[HSE06 ΔSCF on r²SCAN+rVV10 geometries] α-cristobalite SiO2 (101) with silanol number αOH = 4.9 nm⁻² (single silanols), N atom (in H4NSi; bonded to 2 H and Si; accepting an H bond from O) of the adsorbed product of the step O-SiH2(NEt2)* + NH3 → O-SiH2(NH2)* + HNEt2 (earlier: SiH2(NEt2)2 binds at O-H and loses NEt2 as HNEt2), 0.61 nm⁻² coverage (remark: its lab check passed, but had no case like this; the product may have lower forms): nitrogen 1s ionisation energy referred to the adsorbate-free surface's vacuum level after calibration against a single measured line = 404.91 eV
[HSE06 ΔSCF on r²SCAN+rVV10 geometries] β-Si3N4(10-10) with 4.5 NH2 and 4.5 NH per nm², surface N atom (bonded to H and Si, and to Hf of the adsorbate; donating an H bond to N; level with the adsorbate-free surface's top heavy atom) beside the adsorbed product of the step N-H* + Hf(NMe2)4 → N-Hf(NMe2)3* + HNMe2, coverage 0.76 per nm² (remark: its lab check passed, but had no case like this; the product may have lower forms): nitrogen 1s ionisation energy referred to the adsorbate-free surface's vacuum level after calibration against a single measured line = 400.66 eV, N 1s relative binding energy (substrate line set to zero) = -0.74 eV
[RPBE ΔSCF on r²SCAN+rVV10 geometries] Ru(0001), with a quarter layer of O in hcp hollows (2×2), N atom (in N2; bonded to N) of reacted N2O (split into N2 (on Ru) and O (on Ru)), coverage 0.99 per nm² (remark: other products may be lower): EB(N 1s) (EF = 0, calibrated to one experimental line) = 398.72 eV
[HSE06 ΔSCF on r²SCAN+rVV10 geometries] a-Al2O3 (7.2 OH/nm²), N atom (bonded to 3 C, and to Al of the surface) of intact adsorbed NMe3, 0.90 nm⁻² coverage (remark: one small patch, and a learned potential made the glass; the surface is metastable, as it has a lower form): nitrogen 1s ionisation energy referred to the adsorbate-free surface's vacuum level after calibration against a single measured line = 405.84 eV